DFT results

Task: estimate the optB86b-vdW result for a freestanding sheet of GeSbTe3 [R-3, rhombohedral] (1 layer).
Answer: CBM depth below vacuum 4.34 eV

Task: estimate the revTPSS result for the ordered Ge0.5Si0.5O2(001) surface [P-421m, tetragonal] (5.6 Å film).
Answer: CBM depth below vacuum 4.84 eV

Q: What does DFT-HSE06 give for a freestanding sheet of H2P2ZrO6?
A: The CBM depth below vacuum is 1.55 eV.

Task: estimate the r²SCAN+D3(BJ)-ATM result for a freestanding sheet of ZrS2 [R-3m, rhombohedral] (2 layers).
Answer: CBM depth below vacuum 5.36 eV

Task: estimate the DFT-r2SCAN result for the PbK2SeTe(010) surface [P21/m, monoclinic] (11.3 Å film).
Answer: CBM depth below vacuum 2.50 eV

Task: estimate the TASK result for the (11-20) surface of In2GaPSb2 [P3m1] (4.4 Å film).
Answer: CBM depth below vacuum 3.19 eV

Task: estimate the r²SCAN+D3(BJ) result for a freestanding sheet of ordered InSe0.75S0.25 [P2/m, monoclinic] (2 layers).
Answer: CBM depth below vacuum 4.39 eV

Q: What does HISS give for the CdS(001) surface [P42/mnm, tetragonal] (10.4 Å film)?
A: The CBM depth below vacuum is 3.84 eV.
Experiment gives CdS (P63mc) an electron affinity of 4.5 eV.

Task: estimate the r²SCAN+rVV10 result for the AlFeCu2O4(10-10) surface [P-3m1, trigonal] (4.9 Å film).
Answer: CBM depth below vacuum 4.55 eV

Task: estimate the DFT-PBEsol result for the InBiSe3(001) surface [Pnma, orthorhombic] (13.5 Å film).
Answer: CBM depth below vacuum 4.36 eV

Q: What does r²SCAN+D3(BJ)+SOC give for a freestanding sheet of AcFBrI [R3m, rhombohedral] (1 layer) (remark: doubtful)?
A: The CBM depth below vacuum is 2.80 eV.

Task: estimate the DFT-PBEsol result for the Ba2SiO2S2(010) surface [P21/m, monoclinic] (9.1 Å film).
Answer: CBM depth below vacuum 2.41 eV

Task: estimate the DFT-HSE06 result for the ZnGeN2(11-20) surface [R3m, rhombohedral] (6.4 Å film).
Answer: CBM depth below vacuum 4.47 eV

Task: estimate the r²SCAN+rVV10 result for the (11-20) surface of ScCuOS [R-3m] (7.2 Å film).
Answer: CBM depth below vacuum 3.78 eV

Task: estimate the PBEsol+D3(BJ) result for the BaSiTe3(100) surface [P-1, triclinic] (5.6 Å film).
Answer: CBM depth below vacuum 3.60 eV

Task: estimate the r²SCAN+D3(BJ)-ATM result for the Cd4MgS3Te2(100) surface [I-4m2, tetragonal] (4.3 Å film).
Answer: CBM depth below vacuum 3.72 eV

Task: estimate the SCAN+rVV10 result for the PdK2S2(100) surface [Immm, orthorhombic] (10.8 Å film).
Answer: CBM depth below vacuum 2.59 eV

Task: estimate the DFT-r2SCAN result for the HfSr2S4(100) surface [Pbam, orthorhombic] (14.6 Å film).
Answer: CBM depth below vacuum 3.40 eV

Task: estimate the DFT-HSE06 result for a thin (001)-oriented layer of CrRaS2 (about 9 Å thick (on the ordered crystal's own axes), with Se for the outermost S) (remark: doubtful).
Answer: CBM depth below vacuum 3.09 eV

Q: What does HISS give for the PtCaH4(001) surface [Immm, orthorhombic] (10.2 Å film)?
A: The CBM depth below vacuum is 4.38 eV.

Task: estimate the DFT-PBEsol result for the CrAsTe(001) surface [P213, cubic] (9.4 Å film).
Answer: CBM depth below vacuum 4.65 eV

Q: What does DFT-r2SCAN give for the delafossite CuSmO2(11-20) surface (3.6 Å film)?
A: The CBM depth below vacuum is 3.79 eV.

Q: What does optPBE-vdW give for the TlNa2As(010) surface [P21/m, monoclinic] (4.5 Å film)?
A: The CBM depth below vacuum is 2.35 eV.

Task: estimate the HSEsol result for a freestanding sheet of Sn2HfS3Se3 [R3, rhombohedral] (2 layers) (remark: doubtful).
Answer: CBM depth below vacuum 5.50 eV